Simulation summary

When BaBe₂Ge₂ (space group I4/mmm, No. 139) is calculated with the learned potential PET-MAD, at its own relaxed structure and not DFT's, the volume V after geometry optimisation with a machine-learned force field is 18.74 Å³/atom, the MLIP formation energy (MLIP-relaxed structures) is -0.262 eV atom⁻¹ and the energy relative to competing phases from a machine-learning potential at its own optimized geometries is 107 meV atom⁻¹.
When FeNiCuGe (space group Pmmm, No. 47) is calculated with DFT (r2SCAN), the largest atom-resolved magnetic moment is 2.69 μ_B, the μ_0M_s is 0.00 T, the spin polarization ratio at the Fermi energy (absolute value) is 0.0 % and the lowest energy among non-FM spin configurations, referenced to FM is -38.3 meV per magnetic atom.
We ran PBEsol, quasi-harmonic to first order on Na₃TbTl₄ (space group I4̄m2, No. 119) and found that its αL (directional mean, 300 K, PBEsol) is 25.1 ppm/K, its mode-averaged Grüneisen parameter at 300 K calculated with the PBEsol functional is 1.59 and its isochoric thermal pressure coefficient at 300 K calculated with the PBEsol functional is 2.51 MPa/K.
When Tl₂Ni₃IrTe₆ (space group P3̄m1, No. 164) is calculated with r²SCAN+rVV10, the atomic volume is 23.9 Å³/atom.
We ran G₀W₀@r²SCAN on SbOBr (space group Ama2, No. 40) (start: r²SCAN) and found that its lowest direct QP gap from one-shot GW starting from r2SCAN is 3.44 eV and its energy of the minimum direct gap above Eg in r²SCAN-based G₀W₀ is 0.01 eV.
When ScMgAu₃ (space group I4mm, No. 107) is calculated with DFT (r2SCAN), the calculated band gap is 0.00 eV.
We ran r²SCAN+rVV10 on Cs₃KHBr₅ (space group P6̄2m, No. 189) and found that its ΔEf is -1.70 eV atom⁻¹.
We ran hybrid DFT (HSE06) on In₂P₂O₇ (space group P2₁/c, No. 14) and found that its calculated min. direct gap is 4.87 eV.
We ran DFT (r2SCAN) on KZnPO₄ (space group P6₃, No. 173) and found that its calculated band gap is 4.73 eV.
We ran hybrid DFT (HSE06) on SrGa₂O₄ (space group P6₃22, No. 182) and found that its calculated min. direct gap is 4.45 eV, its density ρ is 4.57 g/cc and its energy relative to competing phases is 91 meV atom⁻¹.
We ran DD-r²SCANH with spin-orbit coupling on AgWO₃(OH)·H₂O (space group P2₁, No. 4) and found that its calculated band gap is 3.65 eV.
When rhombohedral double perovskite Ba₂BiTaO₆ is calculated with DFT (r2SCAN), the electron effective mass m* is 0.56 m_0.
We ran anisotropic Eliashberg theory in r²SCAN on LiAu3 (space group Pm-3m) and found that its anisotropic Eliashberg Tc (r2SCAN) is 0.0 K.
When CaZrHg₆ (space group Fm3̄m, No. 225) is calculated with DFT (PBEsol), the Allen–Dynes logarithmic average frequency is 7.3 meV, the defect-free London length λL is 54 nm, the intrinsic coherence length ξ0 is 212 nm, the Fermi-surface variation of the superconducting energy gap Δ is 45 % and the twice the first moment of the Eliashberg function α²F(ω) is 61 meV².
When KRh₂P₂ (space group I4/mmm, No. 139) is calculated with DFT-LDA, the magnetic moment per atom is 0.00 μB/atom.
When YbGa₂ (space group Fd3̄m, No. 227) is calculated with DFT (r2SCAN), the ΔEf is -0.56 eV atom⁻¹.